DFT results

| formula | case | functional | remark | segregation energy from a substitutional site in bulk Cu (negative if bound) (most stable site) [eV] |
|---|---|---|---|---|
| Ag solute at the Σ9(221)[1-10] STGB in fcc Cu | 1 solute atom per 0.77 nm² | RPBE | the same calculation in r2SCAN missed its lab check | -0.19 |